Calculated properties

formula, space group, case, method, remark, result
Ge(111):H with one H on every atop site, -, "band of the Ge-H stretch of GeH bonded to three Ge (9 modes per cell), lateral cell size 1.2 nm²", r2SCAN+rVV10, not checked against measurements, per-cell infrared absorption intensity for light polarized normal to the surface 240 km/mol
"indium zinc oxide (amorphous, 1 In per 5 Zn)", -, "O atom (neighbours Zn at 1.99 Å (which has 4 O), Zn at 2.00 Å (4 O), Zn at 2.07 Å (4 O), In at 2.33 Å (6 O), In at 2.34 Å (6 O)), undefected host, quenched structure no. 5, broadening width 1 eV, energies corrected to reproduce the experimental peak in ZnO", LAK with a full core hole on r2SCAN geometries, such values missed their lab check; a learned potential made the glass, "onset energy of the oxygen K-edge NEXAFS spectrum at the 0.25 Mb level 532.15 eV; centre of gravity of the oxygen K-edge X-ray absorption spectrum over 528–548 eV 538.19 eV; energy of the 1st of 4 peaks in the oxygen K-edge X-ray absorption spectrum 533.7 eV; O K-edge NEXAFS peak energy (2nd peak out of 4) 535.7 eV; energy of the 3rd of 4 peaks in the O K-edge XAS spectrum 537.7 eV; E_peak (O K-edge XAS, peak 4 of 4) 544.9 eV"
Pd2Al3, "P-3m1, no. 164", "freestanding nanowire (growth direction [2-1-10], diameter 0.49 nm), 5-atom Al3Pd2 repeat unit", RPBE on rescaled r2SCAN geometries, partly reconstructed from the ideal cut, "g(EF), electronic density of states per atom at the Fermi level 0.374 states/(eV atom)"
cubic Y2O3, Ia-3, interstitial Co, r2SCAN, a lower state may be missing, number of unpaired electrons per defect of charge +4 1; number of unpaired electrons per defect of charge +3 0.0; number of unpaired electrons per defect of charge +2 3; number of unpaired electrons per defect of charge +1 2; number of unpaired electrons per defect of charge -1 0.0; number of unpaired electrons per defect of charge -2 1